| compound | system | theory | remark | initial-state contribution to the Ga 1s binding energy shift from the average over Ga atoms in the defect-free film [eV] | initial-state ΔBE(Ga 1s) vs. the same atom without the defect [eV] |
|---|---|---|---|---|---|
| InGaZnO4 in the amorphous state | Ga atom (bonded to 4 O; 2.85 Å from the defect) at interstitial H (charge +1; as a hydroxyl; nearest metals Ga at 2.3 Å, In at 2.7 Å, In at 2.8 Å, Ga at 2.8 Å and In at 3.0 Å) | r²SCAN | not checked against measurements; a learned potential made the glass; without the cell's charged background, about 0.2 eV higher per unit of positive charge; with the core hole its sign may differ | 0.26 | 0.21 |